GGA-PBEsol gives CdHgS2 in Pmn2_1 a formation enthalpy of -0.39 eV per atom.
revPBE gives GeHfSi in F222 a formation enthalpy of -0.43 eV per atom.
r²SCAN predicts that Ge2PdPt in Pmc2_1 (remark: doubtful: it includes the strain energy of another functional's geometry) has a formation enthalpy of -0.46 eV per atom.
Experimentally, NaCl (Fm-3m) has a formation enthalpy of -2.1306 eV/atom (298.15 K). GGA-PBE predicts that sodium chloride (NaCl) has a formation enthalpy of -1.90 eV per atom.
SevenNet-l3i5 (machine-learned potential) predicts that MgZnO2 in Pmc21 has a formation enthalpy of -2.04 eV per atom.
PBE+D3(BJ) gives CuI4In in P3m1 a formation enthalpy of -0.50 eV per atom.
GGA-PBEsol predicts that CoFeNiPd in Pmmm has a formation enthalpy of -0.01 eV per atom.
WC predicts that AsBaNi2P in Cmmm (1 + 1 superlattice) (remark: doubtful: it includes the strain energy of another functional's geometry) has a formation enthalpy of -0.75 eV per atom.
GGA-PBEsol gives CFLaY in R3m (1 + 1 superlattice) a formation enthalpy of -1.55 eV per atom.
GGA-PBEsol gives CoCu4NiSn2 in Amm2 (1 + 1 superlattice) (remark: doubtful: it includes the strain energy of another functional's geometry) a formation enthalpy of -0.03 eV per atom.
r²SCAN+rVV10 gives NbWSSe3 in Pmm2 a formation enthalpy of -0.88 eV per atom.
GGA-PBE gives Ba2Se3Sr2Te in P4/mmm (1 + 1 superlattice) a formation enthalpy of -1.94 eV per atom.